DFT results

Within r2SCAN, SnZnAuRu (space group F4̄3m, cubic) is found to have an E_f of 0.1 eV atom⁻¹.
ordered Sn₂CdSe₀.₅Te₂.₅ (space group P3m1, trigonal) was studied in PBEsol, where its E_f equals -0.3 eV atom⁻¹.
Within r²SCAN-L, ordered LaPtSb₀.₂₅P₀.₇₅ (space group Imm2, orthorhombic) (remark: doubtful: it includes the strain energy of another functional's geometry) is found to have an E_f of -1.4 eV atom⁻¹.
Ag₂KSbSe₃S (space group Cm, monoclinic) was studied in PET-MAD-S 1.6 (machine-learned potential) (remark: doubtful: it relaxed to a cell whose proportions differ from the given one's by over 8%), where its E_f equals -0.5 eV atom⁻¹.
Within r2SCAN, AlCa₃N₃ (space group P4/mmm, tetragonal) is found to have an E_f of -0.9 eV atom⁻¹.
Within SCAN, NiYSb (space group F4̄3m, cubic) (remark: doubtful: it includes the strain energy of another functional's geometry) is found to have an E_f of -1.0 eV atom⁻¹.
lutetium arsenate (space group P4/nbm, tetragonal) was studied in PBEsol, where its E_f equals -2.4 eV atom⁻¹.
AgCuScY (space group F4̄3m, cubic) was studied in vdW-DF3-opt1, where its E_f equals -0.3 eV atom⁻¹.
Co₂LaMgP₂ (space group P3̄m1, trigonal) was studied in vdW-DF-C09, where its E_f equals -0.8 eV atom⁻¹.
Within PBEsol, Zn3MoO6 (space group R3) is found to have an E_f of -1.6 eV atom⁻¹.
K4CdAs2 (space group R-3m) was studied in LDA, where its E_f equals -0.4 eV atom⁻¹.
Within BLYP, RbScGeCl6 (space group P312) is found to have an E_f of -1.8 eV atom⁻¹.
PtZnIn2 (space group P63/mmc) was studied in HSE06, where its E_f equals -0.3 eV atom⁻¹.
Within r2SCAN, WMoC2 (space group Amm2) is found to have an E_f of -0.2 eV atom⁻¹.
Pd₂B (space group C2/m, monoclinic) was studied in PET-OMat-S (machine-learned potential), where its E_f equals -0.2 eV atom⁻¹.
TlKS (space group P3m1, trigonal) was studied in PBEsol, where its E_f equals -0.7 eV atom⁻¹.
Within optB86b-vdW, ordered Mg₀.₂Hg₀.₈S₀.₂Te₀.₈ (space group I4̄m2, tetragonal) (remark: doubtful: it includes the strain energy of another functional's geometry) is found to have an E_f of -0.2 eV atom⁻¹.
Within HSE06, In₂AgSb (space group Cm, monoclinic) (remark: doubtful: it includes the strain energy of another functional's geometry) is found to have an E_f of 0.1 eV atom⁻¹.
Within r²SCAN-L, Ba2FeSbO6 (space group Fm-3m) (remark: not the ground state) is found to have an E_f of -2.3 eV atom⁻¹.
AuAg2In (space group Pmmm) was studied in TPSS (remark: doubtful: it includes the strain energy of another functional's geometry), where its E_f equals -0.1 eV atom⁻¹.
Within r²SCAN+SOC, LaAg2Au2 (space group Immm) is found to have an E_f of -0.5 eV atom⁻¹.
B₂Al₄N₅As (space group P3m1, trigonal) was studied in PET-OMAD-S (machine-learned potential), where its E_f equals -0.8 eV atom⁻¹.
Within PET-OMAD-S (machine-learned potential), SnGa₄Sb₂Te (space group I4̄2m, tetragonal) is found to have an E_f of -0.1 eV atom⁻¹.
Within TM, InTi₂TaB (space group P4/mmm, tetragonal) is found to have an E_f of -0.3 eV atom⁻¹.
Within SevenNet-0 (machine-learned potential), PtIr₅ (space group Cmmm, orthorhombic) is found to have an E_f of 0.0 eV atom⁻¹.
Within SCAN, LiAgS (space group Cmme) is found to have an E_f of -0.8 eV atom⁻¹.
ordered In₀.₂Al₀.₈P₀.₂As₀.₈ (space group Imm2, orthorhombic) was studied in PBEsol, where its E_f equals -0.4 eV atom⁻¹.
Within PBEsol, Ba2ZnNAs (space group P21/m) is found to have an E_f of -0.8 eV atom⁻¹.
Within LDA, InGeTe (space group R-3m) is found to have an E_f of -0.2 eV atom⁻¹.
Within N12, ordered Cd₀.₈Mg₀.₂S₀.₂Te₀.₈ (space group R3m, rhombohedral) is found to have an E_f of -0.4 eV atom⁻¹.
CsO4I (space group F-43m) was studied in r2SCAN (remark: doubtful: two programs disagree under PBEsol), where its E_f equals -0.8 eV atom⁻¹.
GaZnScO₄ (space group Imma, orthorhombic) was studied in BEEF-vdW, where its E_f equals -2.4 eV atom⁻¹.